Calculated properties

## monoclinic Al6 Ni1 Ta1 (C2)
r2SCAN meta-GGA results
average volume per atom: 14.9 Å3/atom

## orthorhombic Ga1 N1 S1 Zn1 (Pmc2₁)
r2SCAN meta-GGA results
average volume per atom: 15.1 Å3/atom

## CdHg4SeSTe3 (Pm)
GGA-PBEsol results
average volume per atom: 31.5 Å3/atom

## Ti4Si5Ge3 (Cm)
PET-OMat-S (machine-learned potential) results
average volume per atom: 15.1 Å3/atom

## tetragonal ordered Ba₀.₇₅Sr₀.₂₅RhCoSn₂ (I4mm)
HSE06 hybrid DFT results
average volume per atom: 21.7 Å3/atom

## monoclinic As1 K1 O4 Zn1 (C2)
MACE-MPA-0 (machine-learned potential) results
average volume per atom: 18.0 Å3/atom

## orthorhombic Al1 N1 O1 Zn1 (Pca2₁)
HSE06 hybrid DFT results
average volume per atom: 11.0 Å3/atom

## monoclinic ordered Hg₀.₄Zn₀.₆Se₀.₂S₀.₄Te₀.₄ (Cm)
r2SCAN meta-GGA results
average volume per atom: 26.1 Å3/atom

## hexagonal Co5 Ni1 (P-62m)
PET-OMat-S (machine-learned potential) results
average volume per atom: 10.8 Å3/atom

## orthorhombic Ag4 Au4 Sn1 (Imm2)
GGA-PBEsol results
average volume per atom: 17.4 Å3/atom

## orthorhombic Fe1 Mo3 Nb4 (Pmmm)
GGA-PBEsol results
average volume per atom: 15.7 Å3/atom

## rhombohedral Bi1 La3 Ni1 (R-3m)
GGA-PBEsol results
average volume per atom: 30.6 Å3/atom